DFT results

At the HSE level, CaMg2P2 in P-3m1, no. 164 shows a V/N of 21.5 Å3/atom.